DFT-HSE06 gives Mn on B's site in BN (F-43m) (charge +1, spin 1/2, about D2d symmetry, nucleus: B with 4 N at 1.54 to 1.57 Å, 2.62 Å from the atom with the most spin, mean of 8 alike) an e²qQ/h for ¹¹B of -0.38 MHz, a nuclear quadrupole coupling asymmetry η of 0.87, a Voronoi atomic spin population ρ of 0.003 electrons, a PAW-sphere s spin population of the atom of 0.001 electrons and an integrated p spin density inside the atomic PAW sphere of 0.002 electrons.